Calculated properties

Task: estimate the r2SCAN result for Si replacing Cu at the Σ5 [001](210) symmetrical tilt boundary of fcc Cu (silicon at an areal density of one atom per 0.14 nm² of interface, tensile loading normal to the interface at 0 K, no transverse strain allowed, 30-site bicrystal with a minimum width of 3.6 Å and interfaces 12 Å apart) (remark: not checked against measurements; usually a few % past an instability).
Answer: ideal tensile strength (the highest normal stress) 17.4 GPa